Compound	Space group	experimental value	Method	Calculated electronic band gap [eV]
Cs5H3I2	C2/m	-	HSE06	3.80
CuAl2	I41/amd	CuAl2 (CuAl2 type, I4/mcm): band gap = 0 eV (a metal, no gap)	r2SCAN	0.00